Task: estimate the DFT (r2SCAN) result for Cl substituting for Al at the (112)[1-10] symmetric tilt grain boundary in θ-CuAl2 (1.21 solute atoms per nm²) (remark: not checked against measurements; may include another fault beside the boundary; a lower structure may exist).
Answer: energy of segregation from the same kind of site in bulk CuAl2 to the most stable site (negative if bound) -0.86 eV